Simulation summary

[GGA-PBEsol] Ge4S3Te in Amm2: energy of formation = -0.19 eV per atom
[optB88-vdW] WVS₄ in Cmm2: density of states within about 0.2 eV of the Fermi level = 0.518 states/eV per atom